Calculated properties

- orthorhombic ScMoGe (Pnma, no. 62): r2SCAN bulk modulus B0 143 GPa
- trigonal Ba3Fe3SbSi2O14 (P321, no. 150): r²SCAN+U volume 14.5 Å3/atom
- Y4Al2O9 (P21/c): r²SCAN0 formation energy -3.76 eV per atom
- orthorhombic Zn2GaO2N (Cmc2_1, no. 36): HSE06+D3 theoretical lowest direct bandgap 2.46 eV, theoretical Eg^SOC 2.46 eV, mass density 5.95 g cm⁻³, energy above the lowest-energy combination of other phases 6 meV per atom
- double perovskite LiLa2NbO6: Boltzmann equation in r²SCAN+U off-diagonal share of the phonon thermal conductivity at 300 K in an r2SCAN+U BTE calculation 24.74 %, lattice thermal conductivity anisotropy κ_max/κ_min at 300 K (r2SCAN+U, BTE) 1.39, lowest directional κL at 300 K (r2SCAN+U, phonon BTE) 1.63 W/m-K, mean relative phonon linewidth at 300 K (BTE, r2SCAN+U) 5.38 %, mean phonon thermal conductivity κph at 300 K calculated using r2SCAN with a Hubbard U correction 2.00 W/m-K
- Sr3Al3NbSi2O14 (P321): Slack's formula on r²SCAN's elastic constants κL (Slack, 300 K) 5.2 W/m-K
- tetragonal Li2MgIn8 (P4/mmm, no. 123), (113) facet: r2SCAN surface formation energy 0.45 J/m²
- tetragonal In2GaAs3 (I-4m2, no. 119): r²SCAN+rVV10 rigidity modulus 33 GPa, tensile modulus 85 GPa
- trigonal Ba3MgRe2O9 (P-3m1, no. 164): r2SCAN magnetic moment per atom 0.00 μ_B/atom
- orthorhombic Li2Ti2O5 (Ccc2, no. 37): HSE06 formation energy -2.86 eV per atom
- orthorhombic HoRuSi (Pnma, no. 62), (101) facet: r2SCAN surface formation energy 1.33 J/m²
- rock-salt TlI: HSE06, with r²SCAN's spin-orbit correction theoretical energy gap of the photodiode's absorbing layer 2.21 eV
- monoclinic AgFeMo2O8 (P2/c, no. 13): r²SCAN+U volume 11.9 Å3/atom
- orthorhombic Cd2ZnS3 (Cmc2_1, no. 36): r2SCAN volume 23.2 Å3/atom
- orthorhombic Ba3Al2Sn2 (Immm, no. 71): r²SCAN+rVV10 formation energy -0.65 eV per atom
- monoclinic Cu2Ga2Se3S (C2, no. 5), (101) facet: r²SCAN+rVV10 surface formation energy 0.64 J/m²